DFT results

1. Fe3O4 (ferrosoferric oxide) in Amm2, boron replacing iron (site 1 of 2), 1 in 18: r2SCAN meta-GGA (remark: doubtful: the cells may differ in a second way, such as a distortion that only some of them made, so their differences needn't come from the stated change) electronic DOS in a window of about ±0.4 eV centered on the Fermi energy 0.289 states/eV per atom
2. TaPt3Se8 in P-3m1: HSEsol electronic DOS in a window of about ±0.4 eV centered on the Fermi energy 0.161 states/eV per atom
3. LaTi2O6 in I-42m, strontium replacing lanthanum, 1 in 4: r2SCAN meta-GGA electronic DOS in a window of about ±0.4 eV centered on the Fermi energy 0.481 states/eV per atom
4. Sr2Cu4SnGe3 in P-4m2, neutral vacant strontium site, 30-atom cell: OFR2 electronic DOS in a window of about ±0.4 eV centered on the Fermi energy 0.449 states/eV per atom
5. Mg2Ge in P31m, Zn substituting for Mg (4-fold site), 1 in 18: DFT (PBEsol) electronic DOS in a window of about ±0.4 eV centered on the Fermi energy 0.240 states/eV per atom
6. B2 cobalt monosilicide, titanium replacing cobalt, 12.5% Ti: v2-sregTM electronic DOS in a window of about ±0.4 eV centered on the Fermi energy 0.588 states/eV per atom, spin polarization around the Fermi energy -20.35 %, total magnetic moment per cell 3.857 μB, maximum local spin moment 0.760 μB
7. Ta3WCu4Al4 in Cm, neutral vacant tantalum site (next to 7 Al, 5 Cu and 4 Ta), 36-atom cell: r2SCAN+SOC electronic DOS in a window of about ±0.4 eV centered on the Fermi energy 0.426 states/eV per atom
8. Zr2PdNi3Al2 in P3m1: DFT (PBEsol) electronic DOS in a window of about ±0.4 eV centered on the Fermi energy 0.619 states/eV per atom
9. WMoSiGe3 in Amm2, neutral W-on-Mo antisite, 36-atom cell: r2SCAN meta-GGA electronic DOS in a window of about ±0.4 eV centered on the Fermi energy 0.180 states/eV per atom
10. L12 TiPt3: r2SCAN meta-GGA electronic DOS in a window of about ±0.4 eV centered on the Fermi energy 0.656 states/eV per atom
11. YAu2Al3 in P6/mmm: r2SCAN meta-GGA electronic DOS in a window of about ±0.4 eV centered on the Fermi energy 0.252 states/eV per atom
12. rock-salt HfN in Fm-3m: HSE06 hybrid DFT electronic DOS in a window of about ±0.4 eV centered on the Fermi energy 0.250 states/eV per atom